Within binary-encounter-Bethe (BEB) theory on Hartree-Fock orbitals with an ωB97M-V threshold, gaseous Ta(NEt2) (name: (diethylamido)tantalum) (remark: not checked against measurements; its ionization threshold is unsure; Hartree-Fock's electronic state may differ from DFT's) is found to have an electron-impact TICS at 8 eV of 0.547 Å², an electron-impact TICS at 10 eV of 1.86 Å², an electron-impact TICS at 12 eV of 3.21 Å², an electron-impact TICS at 15 eV of 5.29 Å², an electron-impact TICS at 20 eV of 9.25 Å² and an electron-impact TICS at 30 eV of 14.6 Å².